Calculated properties

At the r2SCAN on HSE06 geometries level, a substitutional Sb impurity at the Si site in beta-silicon nitride (P6<sub>3</sub>/m, hexagonal) (charge 0, spin 1/2, about Cs symmetry, nucleus: N with 3 Si at 1.71 to 1.74 Å, 4.54 Å from the atom with the most spin, mean of 2 alike) (remark: this charge is never the stable one) shows a ¹⁴N quadrupole coupling constant e²qQ/h of -2.01 MHz and a Voronoi spin population of the atom of 0.010 electrons.
At the r2SCAN on HSE06 geometries level, C on N's site in wurtzite AlN (P63mc) (charge +1, spin 1, about C1 symmetry, nucleus: N with 4 Al at 1.85 to 1.92 Å, 3.14 Å from the atom with the most spin, mean of 2 alike) shows a ¹⁴N quadrupole coupling constant e²qQ/h of 0.38 MHz and a Voronoi spin population of the atom of 0.056 electrons.
According to r2SCAN on HSE06 geometries, O on N's site next to interstitial F in wurtzite GaN (P63mc) (charge +1, spin 1/2, about C1 symmetry, nucleus: N with 4 Ga at 1.93 to 1.96 Å, 2.77 Å from the atom with the most spin) (remark: this charge is never the stable one) has a ¹⁴N quadrupole coupling constant e²qQ/h of 0.21 MHz and a Voronoi spin population of the atom of 0.079 electrons.
At the PBEsol on HSE06 geometries level, a substitutional Fe impurity at the Si site in disilicon dinitride oxide (Cmc2<sub>1</sub>, orthorhombic) (charge -1, spin 5/2, about C1 symmetry, nucleus: N with 2 Si at 1.67 to 1.68 Å and 1 Fe at 1.89 Å, 1.89 Å from the atom with the most spin) (remark: the sign means little, as η is near 1) shows a ¹⁴N quadrupole coupling constant e²qQ/h of -0.93 MHz.
According to PBEsol on HSE06 geometries, a B vacancy defect in hexagonal boron nitride (at the measured lattice, charge -2, spin 1/2, about Cs symmetry, nucleus: N with 2 B at 1.39 to 1.40 Å, with the most spin, mean of 2 alike) (remark: the sign means little, as η is near 1) has a ¹⁴N quadrupole coupling constant e²qQ/h of -0.86 MHz.
At the r2SCAN on HSE06 geometries level, a substitutional N impurity at the O site next to a substitutional Al impurity at the Hf site in baddeleyite-type hafnia (charge +3, spin 1/2, on the O site with 3 Hf at a mean 2.08 Å, about C1 symmetry, nucleus: N with 2 O at 1.30 to 1.35 Å, 1 Al at 1.92 Å and 1 Hf at 2.84 Å, part of the defect and with the most spin) shows a ¹⁴N quadrupole coupling constant e²qQ/h of 4.84 MHz and a Voronoi spin population of the atom of 0.554 electrons.
At the r2SCAN on HSE06 geometries level, a F interstitial next to a substitutional N impurity at the O site in bixbyite indium(III) oxide (charge -1, spin 1/2, about C1 symmetry, nucleus: N with 3 In at 2.13 to 2.19 Å, part of the defect and with the most spin) (remark: a lower, rearranged state exists) shows a ¹⁴N quadrupole coupling constant e²qQ/h of 5.10 MHz and a Voronoi spin population of the atom of 0.827 electrons.
According to r2SCAN on HSE06 geometries, As on Si's site next to N on C's site in 4H-SiC (P63mc) (4H polytype, charge +1, spin 1/2, on the hexagonal site of C and the quasi-cubic site of Si, about Cs symmetry, nucleus: N with 3 Si at 1.80 to 1.81 Å, part of the defect, 2.39 Å from the atom with the most spin) has a ¹⁴N quadrupole coupling constant e²qQ/h of -0.89 MHz and a Voronoi spin population of the atom of 0.246 electrons.